Computed values

Neutral N in an interstitial position in NiFe$_2$ (space group I4/mmm) (27-atom simulation cell) was studied in HSE, where its cell spin magnetic moment equals 60.25 Bohr magnetons and its highest spin moment of any atom equals 3.267 Bohr magnetons.
Within GGA-PBEsol, the (010) surface of cerussite (PbCO3) (space group Pnma) (5.2 Å film) is found to have an avg. NN distance r$_{NN}$ of 1.500 Å, a slab thickness d between the centres of the outermost atoms of 4.542 Å and a minimum nearest-neighbour distance of 1.250 Å.
MoWAl (space group I4mm) was studied in PET-OMat-S (machine-learned potential), where its cell volume per atom equals 15.7 Å³ per atom.
Within GGA-PBE, N substituting for O (site 1 of 6) in InGa3O6 (space group Cm) (16.7% N) is found to have a cell spin magnetic moment of 1 Bohr magnetons and a highest spin moment of any atom of 0.295 Bohr magnetons.
TiTlKF$_6$ (space group P3m1) was studied in GGA-PBE, where its polycrystalline P-wave velocity equals 2.798 km s⁻¹, its polycrystalline transverse sound velocity equals 1.289 km s⁻¹ and its Debye temperature from elastic wave velocities equals 169.6 K.
Neutral H in an interstitial position in PZT 50/50 (space group Pm) (supercell size: 30 atoms, reference: pure elements) was studied in GGA-PBEsol (remark: doubtful), where its energy of formation equals 1.04 eV.
Within GGA-PBEsol, a neutral missing N atom in GaInNAs (space group R3m) ((0001) biaxial strain ε = -1% (indexed on the ordered crystal's axes), 28 atoms per cell, elemental reference states) (remark: doubtful: it includes the strain energy of another functional's geometry) is found to have an energy of formation of 1.23 eV.
Within GGA-PBE, a (1 1 0) slab of stishovite (silica) (space group P4$_2$/mnm) (slab thickness = 6.0 Å) is found to have a conduction band minimum below the vacuum level of 4.07 eV. When SiO2 (amorphous) is measured, the electron affinity is 0.9 eV (300 K, approximate).